At the GLLB-SC level, CaPbF4 (space group P21/m, #11) shows a calculated minimum direct band gap of 8.035 eV.
At the r²SCAN level, the SbPO4(010) surface (space group P21/m, #11) (18.2 Å thin film) (remark: doubtful: it includes the strain energy of another functional's geometry) shows a surface energy per unit area of 0.16 J/m^2.